{"compound": "a-Al0.42Si0.38Hf0.2OxNy (N/(N+O) = 0.35)", "method": "r²SCAN with HSE06's shift", "remark": "a learned potential made the glass", "calculated Eg (Tauc) [eV]": 4.74, "n(633 nm)": 1.885}
{"compound": "amorphous Ge36Te64", "method": "r²SCAN with HSE06's shift", "remark": "a learned potential made the glass; this method failed a lab check: Tauc gap, between like materials", "calculated Eg (Tauc) [eV]": 0.429}
{"compound": "amorphous La87Si13 oxide", "method": "r²SCAN with HSE06's shift", "remark": "a learned potential made the glass", "calculated Eg (Tauc) [eV]": 5.18, "n(633 nm)": 2.034}
{"compound": "a-Si0.42Ti0.35Ta0.23O2.115", "method": "r²SCAN with HSE06's shift", "remark": "a learned potential made the glass", "calculated Eg (Tauc) [eV]": 4.56, "n(633 nm)": 1.881}
{"compound": "amorphous Hf47Sr33Al10Si10 oxynitride with 30% N", "method": "r²SCAN with HSE06's shift", "remark": "a learned potential made the glass", "calculated Eg (Tauc) [eV]": 3.87, "n(633 nm)": 2.039}
{"compound": "amorphous Si72Al17B11 oxynitride with 41% N", "method": "r²SCAN with HSE06's shift", "remark": "a learned potential made the glass", "calculated Eg (Tauc) [eV]": 4.99, "n(633 nm)": 1.730}
{"compound": "a-Ge8S36Sb56", "method": "r²SCAN with HSE06's shift", "remark": "a learned potential made the glass; this method failed a lab check: Tauc gap, between like materials", "calculated Eg (Tauc) [eV]": 0.527}
{"compound": "a-Ge27Se56Te17", "method": "r²SCAN with HSE06's shift", "remark": "a learned potential made the glass; this method failed a lab check: Tauc gap, between like materials", "calculated Eg (Tauc) [eV]": 1.36}